Computed values

We ran r2SCAN-D4/SMD//B3LYP-D4 on the aqueous cleavage of the Si-O bond of Si(C(CH3)3)(OH)2-OSiH3 (a cluster model of a low-k film or a silane's monolayer) by water (associative pathway in pure water, 3 extra explicit H2O) (remark: this method missed its lab check) and found that its free energy of the pre-reaction complex with respect to the isolated reactants at 25 °C is 4.9 kJ/mol, its ΔG(separated reactants → intermediate adduct) at 25 °C is 105.1 kJ/mol and its relative free energy of the product complex (PC) at 25 °C, with the sum of the isolated reactants set to zero is 20.2 kJ/mol. When the band of the bend of OH bonded to two Zn (the lower in wavenumber of 2 such; one mode per cell) at the reacting site after the step O-H* + HfCl4 → O-HfCl3* + HCl on amorphous InGaZnO<sub>4</sub> with 6.9 OH/nm² (cell area 1.2 nm²) is calculated with GGA-PBEsol (remark: such values missed their lab check in r2SCAN+rVV10; one small patch, and a learned potential made the glass; the product may have lower forms), the harmonic vibrational wavenumber ν̃ is 609 1/cm. We ran r2SCAN on r2SCAN+rVV10 geometries on the reaction Si-N + H2 → Si-H + H-N of one molecule with one Si-N bond in amorphous SiCN:H with a hydrogen content of 21 at.% (simulation cell Si<sub>46</sub>N<sub>32</sub>C<sub>26</sub>H<sub>28</sub>) (for one 1.94 Å bond between the attacked Si (bound to 2 N, 2 C) and the leaving N (bound to 3 Si, at 103° and 144° to the bond), selected for a low-energy transition state) (remark: not checked against measurements; the glass is a bond-switching model; this glass's gap and easiest reactions may be those of defects) and found that its encounter complex energy relative to the infinitely separated molecule and glass is 0.50 eV. When an O vacancy (charge 0; 0.9 Å into the amorphous HfO2 from the SiO2/HfO2 interface nearest the channel's upper face; nearest its centre are Hf at 1.9 Å, Hf at 2.1 Å and Hf at 2.1 Å) in a stack of HfO<sub>2</sub>/SiO<sub>2</sub> bilayer on (110) silicon is calculated with PBEsol on HSE06 geometries (remark: atoms' shifts narrowly missed their lab check; one small model of the interface), the defect-induced initial-state O 1s core-level shift for one atom 3.6 Å from the defect center is -0.03 eV and the defect-induced initial-state O 1s core-level shift for one atom 3.7 Å from the defect center is -0.04 eV. We ran ωB97X-D3(BJ) on the reactant complex of the gas-phase abstraction Pt(MeCp)(CH3)3 + F → Pt(cyclo[C(CH2)CHCHCHCH])(CH3)3 + HF (doublet spin state) and found that its length of the C–H bond that is cleaved in the reaction is 1.10 Å, its C-H Mayer bond order (bond broken by the reaction) is 0.93, its d(F–H) for the bond formed by the reaction is 2.40 Å and its Mayer bond order of the F–H bond formed in the reaction is 0.00. We ran DD-PBE0 on r2SCAN geometries on an extra Ag atom in amorphous TiO2 (charge +2, Fermi level at mid-gap, mean over cells' lowest sites) (remark: not checked against measurements; a learned potential made the glass; charge or spin leaves the guest in some cells) and found that its E<sub>sol</sub> vs. isolated Ag atom is -1.64 eV. When a short-circuited Ru(0001)/ZrO<sub>2</sub>(111)/Ru(0001) capacitor with a polar Pca2_1 film (t = 8 cation layers, hcp Ru strained to film, monodomain, abrupt interfaces, P = 0 for cubic fluorite) is calculated with r2SCAN+rVV10 (remark: the same calculation in HSE06 missed its lab check), the electron barrier height for polarization directed away from the interface is 1.63 eV, the electron barrier Φ<sub>e</sub> at the interface with positive bound polarization charge is 1.89 eV, the Φ<sub>p</sub> (P pointing away from the interface) is 2.75 eV and the Schottky barrier for holes Φ<sub>Bp</sub> (P toward the contact) is 2.49 eV. We ran r²SCAN on an O atom (bonded to 1 In and 4 Zn; 2.98 Å from the defect) at an O vacancy with one H 2.6 Å away (charge -1; as H on metal; the missing O was bonded to 3 In and 1 Zn; the metals nearest to the vacant site are In at 1.8 Å, Zn at 2.3 Å, In at 2.3 Å, In at 2.6 Å and Zn at 2.8 Å) in amorphous In-Ga-Zn oxide (In:Ga:Zn = 2:1:3) (remark: not checked against measurements; a learned potential made the glass; it may ionize in a larger cell; metals trap two of the electrons, and in HSE06 such forms are almost never as stable as charge +1; without the cell's charged background, about 0.2 eV higher per unit of positive charge; with the core hole its sign may differ) and found that its initial-state contribution to the O 1s binding energy shift from the average over O atoms in the defect-free film is -0.16 eV and its O 1s binding energy shift in the initial-state approximation, relative to the same atom without the defect is -0.34 eV. We ran DFT-LDA on wurtzite AlN with Sr on 8.33% of the cation sites and Si on 8.33% of the cation sites (stress-free, one quasi-random Al40Sr4Si4N48 cell, lowest unconstrained path found for polarization reversal in 48 formula units) (remark: not checked against measurements) and found that its ferroelectric switching energy barrier is 77.7 meV per formula unit. When the band of the symmetric C-H stretch of CH3 bonded to Si (3 modes per cell) at the reacting site before the step O-SiMe3* + [AlMe2(OiPr)]2 → O-Al2Me3(OiPr)2* + SiMe4 (earlier: SiMe3(NMe2) binds at O-H and loses NMe2 as HNMe2) on α-cristobalite SiO<sub>2</sub>(101) with a single-silanol density of 4.9 nm⁻² (cell area 1.6 nm²) is calculated with GGA-PBEsol (remark: not checked against measurements), the IR intensity per cell with the field normal to the surface is 1.6 km/mol. We ran r²SCAN on a Sb interstitial in theta-aluminium oxide (most stable configuration on the diffusion path) (remark: not checked against measurements) and found that its lowest eigenvalue of the elastic dipole tensor in charge state -1, with the Fermi level at the VBM (positive for lattice expansion) is 21.3 eV, its middle eigenvalue of the elastic dipole tensor, charge state -1, E<sub>F</sub> at the valence band maximum (positive for lattice expansion) is 32.1 eV and its highest elastic dipole principal value for the defect with charge -1, Fermi level at the top of the valence band (expansion positive) is 67.2 eV. We ran rev-vdW-DF2 on the reaction Zr(CH3)2(Cp)* → Zr(CH3)2* + (Cp)* on Al-terminated D023-ZrAl3(110) (remark: this method puts whole depositions too far uphill) and found that its reaction energy with each species adsorbed separately is 0.67 eV.